First-principles data

Calculations on the [NbO(C2H4NO2)(OH)3]⁻ anion in water (octahedral, singlet, ligand bound by 1 amine N and 1 carboxyl O; ligand, in any protonation state: glycinate) with B3LYP-D4/C-PCM with 12 explicit outer waters yield a mean bond length from Nb to the ligand's carboxyl O of 2.237 Å, a mean bond length from Nb to the ligand's amine N of 2.330 Å, a mean bond length from Nb to oxo of 1.772 Å, a mean bond length from Nb to hydroxide of 1.985 Å, a number of hydrogen bonds donated to the outer waters of 3 and a number of hydrogen bonds accepted from the outer waters of 6.